First-principles data

At the DFT-r2SCAN level, AlTi₆C₄ (Cmcm, #63) shows a Ti–C nearest-neighbor distance of 2.05 Å and a Ti–Al nearest-neighbor distance of 2.63 Å.